DFT results

According to HSE, BiIn2Se4 in I4/m has a computed direct gap E_g^dir of 1.73 eV and a computed band gap including spin-orbit coupling of 1.26 eV.
According to HSE, Ba2CrN3 in Cmcm has a computed direct gap E_g^dir of 1.30 eV.
According to HSE, BaNbVO6 in P3 has a computed direct gap E_g^dir of 4.31 eV and a computed band gap including spin-orbit coupling of 4.21 eV.
At the HSE level, K3InI4 in Cmmm shows a computed direct gap E_g^dir of 3.63 eV, a computed band gap including spin-orbit coupling of 3.54 eV and a computed smallest same-k valence-to-conduction gap with SOC of 3.54 eV.